DFT results

Calculations on a Ga atom (bonded to 4 O; 3.52 Å from the defect) at an O vacancy holding two H (charge +2; as one H on metal and a hydroxyl; the missing O was bonded to 1 In and 2 Ga; nearest metals Ga at 1.7 Å, In at 2.2 Å, Ga at 2.5 Å, Zn at 3.0 Å and Ga at 3.5 Å) in amorphous InGaZnO4 of low density (5.53 g/cm³) with LAK on r²SCAN geometries (remark: such values missed their lab check; a learned potential made the glass) yield a quadrupole coupling C_Q of ⁷¹Ga of 12.7 MHz.